DFT results

[PBEsol] InGa4Sb5 (Imm2), (010) surface, 10.9 Å film: electron affinity χ = 4.0 eV
[r2SCAN] NaHS (R3m), (11-20) surface, 11.1 Å film: electron affinity χ = 1.8 eV
[PBEsol+U] chromic oxide(010) slab (Immm), t_film = 7.7 Å (remark: not the ground state): electron affinity χ = 3.9 eV [experimental value: Cr2O3 (R-3c): electron affinity 3.93 eV]
[optB86b-vdW] WMoSSe3 (P2/m), sheet, 1 layer (remark: doubtful): electron affinity χ = 3.8 eV
[HSE06] MgCdSSe(010) slab (Pmc2₁), t_film = 21.5 Å: electron affinity χ = 4.0 eV
[HSE06] RbSbTe₂(112̄0) slab (R3m), t_film = 8.9 Å: electron affinity χ = 2.6 eV
[r2SCAN] CaSnTeO₆(112̄0) slab (P312), t_film = 10.6 Å: electron affinity χ = 5.2 eV
[PBEsol] Ba₂SnTe₃(001) slab (C2/c), t_film = 4.5 Å: electron affinity χ = 3.0 eV
[PBEsol+U] cobaltite (cobalt arsenide sulfide), (010) facet, t_film = 5.5 Å: electron affinity χ = 4.6 eV
[r2SCAN] HgIn₄As₄Se(112̄0) slab (R3m), t_film = 8.6 Å: electron affinity χ = 4.1 eV
[r2SCAN] CaHSBr(112̄0) slab (P6₃mc), t_film = 6.5 Å: electron affinity χ = 1.7 eV
[r2SCAN] In₃Ga₂AsSb₄(100) slab (Imm2), t_film = 6.7 Å: electron affinity χ = 4.5 eV
[r²SCAN+rVV10] NiV₂F₁₂ (P1̄), nanosheet, 2 ML: electron affinity χ = 6.9 eV
[PBEsol] cubic barium difluoride(110) slab, t_film = 10.9 Å: electron affinity χ = 0.7 eV
[rSCAN] germanium oxide(010) slab (Cc), t_film = 13.4 Å (remark: doubtful: the cells may differ in a second way, such as a distortion that only some of them made, so their differences needn't come from the stated change): electron affinity χ = 4.9 eV
[PBEsol] HoSF(100) slab (P4/nmm), t_film = 7.5 Å: electron affinity χ = 5.6 eV